Simulation summary

At the PET-OMat-S (machine-learned potential) level, the (010) facet of Mn-Fe-Ni compound MnFe$_2$Ni$_3$ [Amm2, #38] (slab thickness = 3.4 Å) shows an E$_{surf}$ of 2.21 J/m².